Calculated properties

Sr2SnSi in Amm2 by r2SCAN → wavelength of the dip in reflectivity 480 nm, reflectivity at the dip 41 %
tetragonal Y₂CuZn₄Al₃ in P4̄m2, no. 115 by r2SCAN → wavelength of the dip in reflectivity 480 nm, reflectivity at the dip 48 %
tetragonal Sc₂PdCu₂ in P4/mbm, no. 127 by r2SCAN → wavelength of the dip in reflectivity 510 nm, reflectivity at the dip 38 %
orthorhombic YScGa₄ in Immm, no. 71 by r2SCAN → wavelength of the dip in reflectivity 500 nm, reflectivity at the dip 44 %
orthorhombic Ni₃Rh₂Ga₈ in Cmmm, no. 65 by r2SCAN → wavelength of the dip in reflectivity 470 nm, reflectivity at the dip 43 %
orthorhombic LaNiZn₂Al in Imm2, no. 44 by r2SCAN → wavelength of the dip in reflectivity 580 nm, reflectivity at the dip 53 %
Ta5Ir4Pd in P4/mmm by r2SCAN → wavelength of the dip in reflectivity 660 nm, reflectivity at the dip 43 %
trigonal Mg₂ZrRh₃ in P3̄m1, no. 164 by r2SCAN → wavelength of the dip in reflectivity 410 nm, reflectivity at the dip 44 %